Computed values

| Compound | Space group | Theory | Result |
|---|---|---|---|
| K2SeS2 | Cmc2_1 | DFT-r2SCAN | crystallographic density D_x 2.62 g/cm^3; energy above the convex hull of competing phases -4 meV/atom; energy of cohesion 2.99 eV atom⁻¹ |
| CaFe2AsN | Cmcm | DFT-r2SCAN | crystallographic density D_x 5.56 g/cm^3; energy above the convex hull of competing phases -28 meV/atom; energy of cohesion 4.49 eV atom⁻¹; density of states at the Fermi energy 0.06 per eV per atom |
| KMgZr2F11 | P1 | DFT-r2SCAN | crystallographic density D_x 3.61 g/cm^3; energy of cohesion 5.46 eV atom⁻¹ |
| HfAuAl | P4_122 | DFT-r2SCAN | crystallographic density D_x 12.68 g/cm^3; energy of cohesion 5.02 eV atom⁻¹; density of states at the Fermi energy 0.50 per eV per atom |
| Fe3O5 | C2/m | DFT-r2SCAN | crystallographic density D_x 4.57 g/cm^3; energy above the convex hull of competing phases 141 meV/atom; energy of cohesion 4.97 eV atom⁻¹ |
| Ba3Be2Si2O9 | C2 | DFT-r2SCAN | crystallographic density D_x 4.51 g/cm^3; energy above the convex hull of competing phases 85 meV/atom; energy of cohesion 6.12 eV atom⁻¹ |
| Cs2Rb7Br9 | Amm2 | DFT-r2SCAN | crystallographic density D_x 3.06 g/cm^3; energy above the convex hull of competing phases 54 meV/atom; energy of cohesion 2.98 eV atom⁻¹ |
| Ba3MnO4 | Pmn2_1 | r2SCAN+rVV10 | crystallographic density D_x 5.23 g/cm^3; energy of cohesion 5.21 eV atom⁻¹ |
| La2Pd2Cu15 | C2/m | DFT-r2SCAN | crystallographic density D_x 8.68 g/cm^3; energy above the convex hull of competing phases 45 meV/atom; energy of cohesion 4.07 eV atom⁻¹; density of states at the Fermi energy 0.27 per eV per atom |
| Ta2VB4C | R-3m | DFT-r2SCAN | crystallographic density D_x 10.68 g/cm^3; energy above the convex hull of competing phases 20 meV/atom; energy of cohesion 7.34 eV atom⁻¹; density of states at the Fermi energy 0.23 per eV per atom |
| Ca2PdGe3 | P6/mmm | DFT-PBE | crystallographic density D_x 5.00 g/cm^3; energy above the convex hull of competing phases -35 meV/atom; energy of cohesion 3.80 eV atom⁻¹; density of states at the Fermi energy 0.24 per eV per atom |
| Mg2FeTcO6 | R3 | r2SCAN+U | crystallographic density D_x 4.81 g/cm^3; density of states at the Fermi energy 0.354 per eV per atom |